Calculated properties

Ge(111) whose top-layer Ge atoms each carry one H, etch step (*Ge)GeBr3 + Br(g) → *Ge• + GeBr4(g) (Br• breaking the last Ge-Ge back bond; once the site has reacted with 2 HBr), lateral cell area of 1.25 nm²; HSE06-D3(BJ)//r²SCAN+rVV10 (remark: not checked against measurements; its electronic state is in doubt); desorption energy of the gaseous reaction product 0.65 eV
(0001)-oriented α-quartz (SiO2) with surface fluorine at an areal density of 9.7 atoms/nm², etch step (*O)SiF3 + *Si-F → *O-*Si + SiF4(g) (SiF4 leaving, with a neighbour's F; once the site has reacted with 1 HF), periodic slab with a lateral area of 1.44 nm²; r²SCAN+rVV10 (remark: this method missed its lab check on desorption; a better way to the gas may need less); energy required to desorb the volatile reaction product 0.43 eV